[MACE-MPA-0 (machine-learned potential)] Co5Pd2 (C2/m): minimum optical phonon frequency ω_min at the Γ point (imaginary modes negative) = 93.25 cm^-1
[SevenNet-0 (machine-learned potential)] Ti2CoPtSi2 (P21/m): minimum optical phonon frequency ω_min at the Γ point (imaginary modes negative) = 80.31 cm^-1
[SevenNet-0 (machine-learned potential)] BaTi₂SnO₆ (Fm-3m, cubic): minimum optical phonon frequency ω_min at the Γ point (imaginary modes negative) = -225.8 cm^-1
[SevenNet-0 (machine-learned potential)] ZnPdO₂ (Pmna, orthorhombic): minimum optical phonon frequency ω_min at the Γ point (imaginary modes negative) = -54.00 cm^-1
[PBEsol] ordered In₀.₅Ga₀.₅P (P-4m2, tetragonal), keeping the InGaAs₂ lattice: minimum optical phonon frequency ω_min at the Γ point (imaginary modes negative) = 85.04 cm^-1
[SevenNet-0 (machine-learned potential)] ordered In₀.₂₅Ga₀.₇₅P (Amm2, orthorhombic), keeping the InGa₃As₄ lattice: minimum optical phonon frequency ω_min at the Γ point (imaginary modes negative) = 75.93 cm^-1
[EAM (force field)] TiAgAl₂ (P4/mmm, tetragonal), P = 1.5 GPa (remark: doubtful: it relaxed to a cell whose proportions differ from the given one's by over 8%): minimum optical phonon frequency ω_min at the Γ point (imaginary modes negative) = 123.8 cm^-1
[SevenNet-0+D3(BJ) (machine-learned potential)] Bi2Te2Se (R-3m): minimum optical phonon frequency ω_min at the Γ point (imaginary modes negative) = 32.98 cm^-1